r2SCAN shifted to the HSE06 gap + spin-orbit coupling gives monoclinic Bi₃Ag₂NaS₆ in C2/m, #12 a calculated onset above band gap of 0.60 eV, an onset of direct absorption at 10 per μm of 1.82 eV, a direct absorption at 589 nm of 29 per μm and an efficiency of an ideal solar cell 0.5 μm thick by direct absorption of 16.1 %.